r2SCAN+rVV10 predicts that GaN (wurtzite), Ge content 6.25% of cation sites, compensating cation vacancies 2.08% of cation sites (stress-free, one quasi-random Ga44Ge3N48 cell, single domain) (remark: not checked against measurements) has a piezoelectric tensor component e33 of 0.81 C/m2, a piezoelectric tensor component e31 of -0.42 C/m2, a piezoelectric tensor component e15 of -0.31 C/m2 and a clamped-film piezoelectric coefficient e31,f of -0.62 C/m2.
r2SCAN meta-GGA predicts that H_i defect in amorphous In-Zn oxide, cation ratio In:Zn = 1:2 (mean over samples) (remark: a learned potential made the glass; the activation energy is too high, to judge by measurements) has a percolation threshold energy for long-range hopping above the most stable site, charge state +1 of 1.32 eV.
transition-state theory on r2SCAN+rVV10 predicts that the reaction Zr-O + H2 → Zr-H + H-O of one molecule with one Zr-O bond in amorphous ZrO2 (at one 2.07 Å bond picked for a low transition state, with the attacked Zr bonded to 6 O, and the leaving O to 3 Zr at angles of 126° and 129° to the bond) (remark: not checked against measurements; a learned potential made the glass; other bonds change too; the search is unsure in glasses with a metal; the attacked bond doesn't fully break; a higher saddle may lie on the way; no tunnelling or back reaction) has a lg k at 400 °C (rate constant k in s⁻¹, reactant molecule already beside the bond) of 10.4, a log10(r/s⁻¹) for the per-bond rate r at 400 °C and an equilibrium gas pressure of 1 bar of -0.4, a lg k at 900 °C (rate constant k in s⁻¹, reactant molecule already beside the bond) of 11.3 and a log10(r/s⁻¹) for the per-bond rate r at 900 °C and an equilibrium gas pressure of 1 bar of 2.4.
rev-vdW-DF2//r2SCAN+rVV10 gives H2O adsorbed on a full inhibitor layer of pivalic acid (bound by tBuCOOH + OH* → C5H9O2* + H2O; 2.8 per nm²) on a-SiO₂ with an OH site density of 4.1 sites/nm² (1.45 nm² cell) (remark: r2SCAN+rVV10 missed its lab check on layers' densities and losses; one patch of a glass that a learned potential made; the slab has a lower form) a non-dissociative adsorption energy (negative if bound) of -0.46 eV.
DFT (PBEsol) predicts that the band of the antisymmetric Si-Cl stretch of Cl bonded to Si (one mode per cell) at the reacting site after the step SiH2Cl2(g) → SiHCl2* + H* (at two bonded surface atoms (bare Si and bare Si)) on otherwise hydrogen-terminated Si(110) surface (1.3 nm² cell) (remark: the product may have lower forms) has a harmonic frequency ω of 544 cm-1.
RPBE-D3//r2SCAN+rVV10 gives atomic O adsorbed on hydroxylated wurtzite ZnO(10-10), with 3.0 terminal OH, 3.0 bridging OH and 3.0 H2O per nm² (coverage 0.75 per nm²) (remark: not checked against measurements; at best metastable, as a reacted form is lower in r2SCAN+rVV10; a bond of the surface opens) an E_slab+ads − E_slab − E_ads,free of -1.71 eV and an E_ads (vs. ½ O₂) of 1.19 eV.
r2SCAN-D4/SMD//B3LYP-D4 predicts that HF₂⁻ attack on the germanium model cluster GeH(GeH₃)F-H in water with cleavage of the Ge–H bond (3 further explicit waters, etchant at 1 mol/L, direct path with no adduct) (remark: this method missed its lab check; the change with temperature is unreliable; ωB97M-V's barriers for Ge and SiGe are far above those from measured etch rates) has a base-10 logarithm of the per-bond Eyring rate in s⁻¹ at 80 °C and an etchant concentration of 1 mol L⁻¹ of -4.4.
HSE06 hybrid DFT predicts that Cr replacing In in ordered In₀.₇₅Al₀.₂₅As in #215 (an ordered alloy) (remark: a charge may not be stable; this method missed its lab check) has a most positive thermodynamically stable charge state of 1 e.
r2SCAN meta-GGA gives an O atom (bonded to 1 In, 2 Ga and 1 Zn; 2.88 Å from the defect) at an O vacancy holding one H (charge +1; as H on metal; the missing O was bonded to 2 Ga and 1 Zn; nearest metals Zn at 2.0 Å, Ga at 2.5 Å, Ga at 3.3 Å, In at 3.6 Å and In at 3.7 Å) in a-InGaZnO₄ at a low density of 4.75 g/cm³ (remark: not checked against measurements; a learned potential made the glass; includes a lasting rearrangement of the glass; without the cell's charged background, about 0.2 eV higher per unit of positive charge; with the core hole its sign may differ) an initial-state chemical shift of the O 1s binding energy from its mean in the defect-free film of 0.32 eV and an initial-state contribution to the O 1s binding energy shift, referenced to the same atom with no defect present of -0.33 eV.
r2SCAN-D4//ωB97X-D3(BJ) gives the gas-phase dissociative ionization e⁻ + GeCpCl3 → GeCpCl2 + Cl⁺ + 2 e⁻ (remark: not checked against measurements) a reaction threshold energy from thermochemistry at 0 K of 16.85 eV.
r2SCAN with half a core hole predicts that an O atom (neighbours Ga at 1.95 Å (which has 3 O), Ga at 1.97 Å (5 O), Ga at 2.00 Å (4 O), Ga at 2.10 Å (5 O); 2.22 Å from the defect) at an O vacancy (charge 0; the missing O was bonded to 3 Ga; nearest metals Ga at 1.6 Å, Ga at 1.6 Å, Ga at 1.9 Å, Ga at 3.4 Å and Ga at 3.5 Å) in amorphous Ga₂O₃ (a-Ga₂O₃) (remark: such values missed their lab check; a learned potential made the glass) has an oxygen K-edge absorption threshold shift ΔE relative to the same atom in the absence of the defect of -1.16 eV and a shift of the intensity-weighted mean energy of the O K-edge absorption vs. the same atom with the defect absent of -0.49 eV.
transition-state theory on r2SCAN+rVV10 predicts that the reaction MoO2Cl2 → MoO2Cl* + Cl* at a full inhibitor layer of HCOOH (bound by HCOOH → CHO2* + ½ H2; 7.2 per nm²), less one molecule per cell, on clean Mo(110) (1.54 nm² cell, gas at 10 Pa) (remark: not checked against measurements; the product can fall back, so it assumes a further step that takes 1 s; with estimated vibrations) has a lg(r_net / s⁻¹) per site, competing pathways excluded, T = 250 °C of -8.0, a lg(r_net / s⁻¹) per site, competing pathways excluded, T = 400 °C of -6.2 and a lg(r_net / s⁻¹) per site, competing pathways excluded, T = 550 °C of -6.2.
DFT (PBEsol) gives the band of the Si-N stretch of NH2 bonded to Si (mixed with the motion of the slab's own bonds; one mode per cell) at the reacting site before the step N-H* + SiH3(NiPr2) → N-SiH3* + HNiPr2 on (0001) surface of β-Si₃N₄ bearing 6.0 NH₂ and 6.0 NH per square nanometer (1.5 nm² cell) (remark: not checked against measurements; rough, from few k-points) an in-plane IR intensity per cell (x + y) of 110 km/mol.
r2SCAN+rVV10 gives the reaction BuNH2 → C4H10N* + H* (by N-H scission; BuNH2 = butylamine) on clean Ru(0001) (1.01 nm² cell) a N–H separation at the saddle point for the bond that breaks of 1.57 Å and a lower bound on the imaginary frequency of the transition state of 1199 cm-1.
rev-vdW-DF2//r2SCAN+rVV10 predicts that the reaction O-H* + Ru(tmm)(CO)3 → O-Ru(CO)3(tmm·H)* (Ru(tmm)(CO)3 = tricarbonyl(trimethylenemethane)ruthenium) at a full inhibitor layer of aniline (bound by aniline + OH* → C6H6N* + H2O; 4.2 per nm²), less one molecule per cell, on Cu2O(100) with 5.6 bridging OH per nm² (a model of copper's native oxide) (1.43 nm² cell) (remark: not checked against measurements) has a reaction energy from the separated reactants to the adsorbed products of 0.80 eV.
HSE06 hybrid DFT predicts that W replacing Ta in B-Ta₂O₅ has an E_ZPL (hole capture, initial charge 0) of 3.68 eV, a reorganization energy for hole capture by the q = 0 defect of 0.97 eV, an avg. phonon energy (h⁺ capture at q = 0) of 91 meV, a lower bound on the HR factor for hole capture at charge 0 of 10.6, a classical activation barrier to radiationless hole capture at a centre of charge 0 of 1.91 eV and a luminescence peak if a centre of charge 0 captures a hole radiatively of 2.72 eV.